According to PET-OMat-S (machine-learned potential), rhombohedral P$_2$YZr in #166 has a compression modulus of 104 GPa.
At the LDA level, tetragonal ordered Al$_{0.5}$In$_{0.5}$N in #123 shows a compression modulus of 220 GPa.
At the SevenNet-0 (machine-learned potential) level, In2BiSe3S in C2/m shows a compression modulus of 45 GPa.
According to PET-MAD-S 1.6 (machine-learned potential), BaZnGa in Pnma has a compression modulus of 32 GPa.
According to PBEsol, tetragonal CIn$_2$Ti$_4$ in #141 has a compression modulus of 133 GPa.
At the PBEsol level, tetragonal ordered CdSe$_{0.5}$Te$_{0.5}$ in #122 shows a compression modulus of 47 GPa.
At the PBEsol level, trigonal BaGa$_2$Pd$_2$Y in #164 shows a compression modulus of 64 GPa.
According to SevenNet-l3i5 (machine-learned potential), Fe11Co in P-6m2 has a compression modulus of 174 GPa.
At the PBEsol level, tetragonal MoP$_2$Ti$_2$ in #127 shows a compression modulus of 193 GPa.
According to r²SCAN, Sc2Te3 in R-3c has a compression modulus of 52 GPa.
At the PET-OMat-S (machine-learned potential) level, orthorhombic Fe$_6$In$_2$Pb$_3$Sn in #44 (remark: not the ground state) shows a compression modulus of 71 GPa.
According to HSE06+D3, rhombohedral BrH$_3$S in #160 has a compression modulus of 13 GPa.